Computed values

amorphous HfO2 surface with an OH density of 6.7 nm⁻², reaction OH* + CF3COOH → O2CCF3* + H2O, 1.19 nm² supercell, gas pressure 10 Pa | transition-state theory on rev-vdW-DF2//r2SCAN+rVV10 (remark: this method missed its lab check on sticking probabilities; an upper limit; no saddle was found; one patch of a glass that a learned potential made; with estimated vibrations) | log10 of net reaction events per site per second at 150 °C, disregarding competing reactions 4.4 | log10 of net reaction events per site per second at 250 °C, disregarding competing reactions 4.3 | log10 of net reaction events per site per second at 350 °C, disregarding competing reactions 4.3 | log10 of net reaction events per site per second at 450 °C, disregarding competing reactions 4.3